Calculated properties

HfCoIn [Cmcm] | r2SCAN | maximum local spin magnetic moment μ_spin within a sphere 0.91 Bohr magnetons